Calculated properties

| formula | symmetry | case | functional | remark | result |
|---|---|---|---|---|---|
| In1 Sn1 Te2 | P4/mmm, tetragonal | - | RPA@PBEsol | doubtful: it includes the strain energy of another functional's geometry | energy of formation -0.30 eV/atom |
| Al3 Ga1 P2 Sb2 | Cm, monoclinic | biaxial ε_∥ = +2%, (001) plane | r²SCAN | - | volume 25.2 Å³/atom |
| Hf1 Mg1 Rh4 Zn2 | P4/mmm, tetragonal | P4/mmm configuration, 67% heteroatomic pairs | PBEsol | - | density of states within about 0.4 eV of the Fermi level 0.388 states/eV per atom; energy relative to the P4/mmm order with 100% unlike pairs -0.695 meV/atom |
| As5 Ga6 Sb1 | P3m1, trigonal | - | LDA | - | volume 23.2 Å³/atom |
| PbLiSeF | P4/nmm | - | HSE06 | - | calculated band gap 2.21 eV |
| Ca1 Sb2 Sc1 | I4/mmm, tetragonal | biaxial ε_∥ = +3.6%, (001) plane | r2SCAN+rVV10 | - | density of states within about 0.2 eV of the Fermi level 0.664 states/eV per atom; energy relative to the unstrained cell 19.14 meV/atom; mean in-plane stress, positive in tension 2.820 GPa |
| Se3 Sn3 Te5 V1 | P3m1, trigonal | same cell size and shape as Mo3VSe3Te5 | HSE06 | - | net moment 0.12 μB/atom |
| Ge2 Mo1 Nb2 | P4/mbm, tetragonal | - | HSEsol | - | bulk modulus 219 GPa |